| Formula | Space group | Case | Theory | Remark | Result |
|---|---|---|---|---|---|
| gaseous ZrCp(NH2)2 | - | name: diamido(cyclopentadienyl)zirconium | G0W0@ωB97X-D3(BJ)//ωB97X-D3(BJ) | not checked against measurements | IE of occupied level 7, numbered from the top with degenerate levels merged 13.4 eV; IE of occupied level 8, numbered from the top with degenerate levels merged 13.8 eV; IE of occupied level 9, numbered from the top with degenerate levels merged 15.6 eV; IE of occupied level 10, numbered from the top with degenerate levels merged 17.5 eV; IE of occupied level 11, numbered from the top with degenerate levels merged 18.0 eV; IE of occupied level 12, numbered from the top with degenerate levels merged 22.5 eV |
| initially bare α-Al2O3(0001), then modified (O replaced by 2 F: 7.3 per nm²) | - | recoil ejection of AlF from the surface, kick along the outward normal to the group AlF as a whole with ligands that it shared with its neighbours, which has 2 Al-O, 3 Al-F and 1 F-Al bonds to the surface and whose Al lies 1.30 Å below the highest atom, 1.37 nm² cell at 0 K, one trajectory after a recoil of 8.921 eV | r2SCAN molecular dynamics | may be off, as the trajectory didn't conserve energy well | potential energy change at 8.88 fs 1.81 eV; potential energy change at 19.06 fs 3.11 eV; potential energy change at 31.86 fs 4.14 eV; potential energy change at 47.88 fs 4.80 eV; potential energy change at 64.65 fs 4.89 eV; potential energy change at 84.25 fs 4.94 eV |
| transition state of the gas-phase reaction MoCp2 + B(OH)(OSiH3)2 → MoH(OB(OSiH3)2)Cp2 | - | singlet path; second reactant: a molecular model of boron's hydroxyl; surface modeled: silica | ωB97X-D3(BJ) | - | r(H–O) for the bond being broken 1.25 Å; MBO(H–O) for the breaking bond 0.36; incipient Mo–H bond distance 1.79 Å; Mayer bond order (MBO) of the Mo–H bond being formed 0.47; incipient Mo–O bond distance 2.23 Å; Mayer bond order (MBO) of the Mo–O bond being formed 0.22 |
| amorphous indium gallium oxide with an atomic In:Ga ratio of 1:1 | - | In atom (with a share of the trapped electrons; neighbours O at 2.09, 2.13, 2.16 and 2.33 Å; nearest metal In at 3.02 Å; 4.16 Å from the defect) at interstitial H (charge -1; as a hydroxyl; nearest metals Ga at 2.3 Å, In at 2.6 Å, In at 2.7 Å, Ga at 2.7 Å and Ga at 2.7 Å) | LAK ΔSCF on r2SCAN geometries | not checked against measurements; a learned potential made the glass; metals trap two of the electrons, and in HSE06 such forms are almost never as stable as charge +1; includes a lasting rearrangement of the glass; without the cell's charged background, about 0.2 eV higher per unit of positive charge | In 3d chemical shift in binding energy, referenced to the average of all In sites in the defect-free film -0.50 eV |
| aqueous reaction H₃PO₄ + Hf(OH)₃(NHHf(OH)₃) → P(O)(OH)₂(OHf(OH)₃) + Hf(OH)₃(NH₂) | - | 1 M undissociated species in pure water, implicit solvent only | r2SCAN-D4/SMD//B3LYP-D4 | checked against only a few measurements | G(products) − G(reactants) at 25 °C -87.4 kJ/mol |
| breaking of the Zr-O bond by H₃PO₄(aq) in zirconium silicate modeled as the cluster ZrF₃-OSi(OH)₃ | - | +3 explicit H₂O, c(etchant) = 1 mol/L, metal first coordinates the entering group, alternative to the most favorable path found | ωB97M-V/C-PCM//B3LYP-D4 | this method missed its lab check; the metal has fewer neighbors than in many solids, so may react far more easily than its film; the metal may hold too few waters; ωB97M-V's barriers on metals are below measured ones; forms with a further bridge, which can be much lower, were left out | activation free energy at 25 °C (largest rise from the reactants or any earlier minimum) 38.3 kJ/mol |
| near-surface F out-diffusion in Cu(100) | - | the most weakly bound atom of an adsorbed layer of 10.2 F atoms/nm² (6 per cell), with the others left on the surface, from its most stable site 2.15 to 4.3 Å deep to that on the surface | r2SCAN+rVV10 on rescaled rev-vdW-DF2 geometries | not checked against measurements; a host atom moved far off its site; metastable, as a structure with a displaced host atom lies lower; a lower route may have been missed; the saddle leads to a state with another adatom moved; not the effective barrier, as the route passes a lower minimum that would trap the atom | ETS − EIS without zero-point energy 0.05 eV |
| zinc-blende SiGe | F-43m | Mn on Si's site, an ordered alloy, charge -1, spin 2, about Cs symmetry, nucleus: Ge with 3 Si at 2.37 to 2.39 Å and 1 Mn at 2.52 Å, 2.52 Å from the atom with the most spin | HSE06 | may be spin-contaminated | Voronoi atomic spin population ρ -0.222 electrons; atomic s spin population ρs (PAW sphere) -0.021 electrons; PAW-sphere p spin population of the atom -0.149 electrons; integrated d spin density inside the atomic PAW sphere 0.008 electrons |